Relaxed structures from a DFT study of the aqueous equilibrium [Au(C5H7O2)(H2O)] ⇌ [Au(C5H7O2)(OH)]⁻ + H⁺; ligand, in any protonation state: acetylacetonate

They can include metastable forms and fragments. Learned potentials proposed many of the starting structures.

A dissolved species (1 Au, 5 C, 8 H and 3 O atoms, charge -1, singlet), relaxed in B3LYP-D4 in a continuum of water:
17
pbc="F F F"
Au -0.89 1.648 -0.336
C 2.27 0.557 0.897
C 0.964 -0.198 0.759
O 0.552 -0.871 1.713
C 0.294 -0.096 -0.556
C -0.644 -1.133 -1.046
C -1.548 -1.876 -0.094
O -0.691 -1.396 -2.257
H 2.359 1.384 0.18
H 2.386 0.929 1.925
H 3.09 -0.156 0.699
H 1.007 0.178 -1.347
H -2.382 -2.325 -0.651
H -0.964 -2.681 0.382
H -1.923 -1.229 0.71
O -2.055 3.334 -0.124
H -1.826 3.93 -0.853

A dissolved species (1 Au, 5 C, 8 H and 3 O atoms, charge -1, singlet), relaxed in B3LYP-D4 in a continuum of water:
17
pbc="F F F"
Au -0.609 1.663 -1.159
C 0.614 -1.669 -0.763
C 1.361 -0.357 -0.706
O 2.42 -0.249 -1.345
C 0.875 0.802 0.082
C 0.214 0.696 1.407
C -0.743 -0.421 1.748
O 0.454 1.557 2.269
H 0.958 -2.245 -1.633
H -0.473 -1.53 -0.81
H 0.838 -2.248 0.148
H 1.676 1.553 0.143
H -0.164 -1.322 2.008
H -1.402 -0.679 0.909
H -1.343 -0.131 2.621
O -1.982 2.607 -2.374
H -2.695 1.973 -2.544

A dissolved species with 12 outer waters (1 Au, 5 C, 32 H and 15 O atoms, charge -1, singlet), relaxed in B3LYP-D4 in a continuum of water:
53
pbc="F F F"
Au 0.376 -0.956 -1.026
C 2.996 1.039 -2.362
C 2.447 0.881 -0.965
O 3.228 0.637 -0.025
C 0.994 1.057 -0.805
C 0.37 1.46 0.466
C 0.981 1.13 1.798
O -0.702 2.1 0.432
H 2.221 0.928 -3.131
H 3.414 2.058 -2.439
H 3.813 0.326 -2.534
H 0.541 1.584 -1.654
H 0.242 1.284 2.595
H 1.375 0.107 1.824
H 1.835 1.808 1.963
O -0.12 -2.957 -1.174
H -0.701 -3.118 -1.932
O -3.239 -3.211 1.989
H -2.34 -3.504 1.682
H -3.867 -3.752 1.487
O -0.745 -3.899 1.209
H -0.545 -3.573 0.281
H -0.585 -4.854 1.185
O 3.2 -2.076 1.066
H 3.137 -1.179 0.691
H 2.91 -2.681 0.347
O -6.201 0.408 1.245
H -5.332 -0.032 1.423
H -6.587 0.566 2.12
O -4.62 2.56 0.321
H -3.97 2.533 1.059
H -5.304 1.915 0.608
O 2.355 -3.94 -0.867
H 2.854 -3.843 -1.691
H 1.432 -3.632 -1.086
O -2.968 0.652 -0.933
H -2.092 0.992 -0.682
H -3.583 1.361 -0.633
O -2.705 1.989 2.341
H -2.973 1.051 2.241
H -1.915 2.067 1.759
O 6.58 2.198 -2.31
H 5.74 2.442 -2.727
H 6.332 1.509 -1.648
O 5.881 0.244 -0.481
H 4.916 0.387 -0.305
H 6.313 0.361 0.378
O -3.649 -0.551 1.512
H -3.473 -1.515 1.649
H -3.346 -0.329 0.603
O -1.525 3.697 -1.706
H -1.211 3.107 -0.985
H -2.184 3.164 -2.175
